Computed values

We ran r²SCAN ΔSCF on HSE06 geometries on an Al atom (bonded to 5 O at 1.79 to 1.99 Å; 5.6 Å into the amorphous Al2O3 from the interface) in a stack of amorphous Al2O3 film on amorphous SiO2 (remark: atoms' shifts narrowly missed their lab check; one small model of the interface; the frozen core made Al's shifts 12% off in test molecules) and found that its aluminum 2p binding energy minus its average over the interior of the amorphous Al2O3 layer is 0.16 eV.
When an In atom (with a share of the trapped electrons; neighbours O at 2.11, 2.12, 2.26 and 2.41 Å; nearest metal Ga at 2.64 Å; 4.52 Å from the defect) at interstitial H (charge -1; as a hydroxyl; nearest metals Ga at 2.4 Å, Zn at 2.6 Å, In at 2.8 Å, Ga at 3.1 Å and Zn at 3.3 Å) in amorphous InGaZnO4 is calculated with HSE06 on r²SCAN geometries (remark: such values missed their lab check, which had only other elements; a learned potential made the glass; metals trap two of the electrons, and in HSE06 such forms are almost never as stable as charge +1; includes a lasting rearrangement of the glass), the C_Q(¹¹⁵In) is -319 MHz and the EFG tensor asymmetry is 0.67.
We ran r²SCAN-D4/SMD//B3LYP-D4 with no outer waters on the aqueous conversion of [In(C2H4N4)(OH)(H2O)4]²⁺ (octahedral, singlet, ligand bound by 1 ring N, protonated at ring N) to [In(C2H4N4)(OH)(H2O)5]²⁺ (pentagonal bipyramidal, singlet, ligand bound by 1 ring N, protonated at ring N) (balanced by liquid water; ligand, in any protonation state: 3-amino-1,2,4-triazole) (remark: not checked against measurements) and found that its change in standard Gibbs free energy at 25 °C is 25.1 kJ mol⁻¹.
When the etch step I(g) → I (on its neighbour Si), with the surface's Si-Si parted (the first reaction of I• near the Si-Si chain bond of (*Si)(*SiH)2SiI) on Si(110), with one H on each top Si atom (1.25 nm² cell) is calculated with HSE06-D3(BJ)//r²SCAN+rVV10 with a CCSD(T) cluster correction (remark: this method missed its lab check on barriers; a barrierless path may exist; another bond may react more easily; semilocal DFT tends to lower or remove radicals' barriers), the reaction barrier with respect to the adsorbed reactant is 0.31 eV and the E_a,rev is 0.28 eV.